Simulation summary

Zn-doped polar orthorhombic Hf<sub>0.5</sub>Zr<sub>0.5</sub>O<sub>2</sub> (Pca2₁) with Zn on 3.12% of cation sites and charge-compensating vacancies on 1.56% of O sites (zero external stress, random alloy modelled by one Zr<sub>16</sub>Hf<sub>15</sub>ZnO<sub>63</sub> SQS) was studied in PBEsol (remark: not checked against measurements), where its lattice parameter a equals 5.236 angstrom, its b equals 5.033 angstrom and its c lattice parameter equals 5.069 angstrom.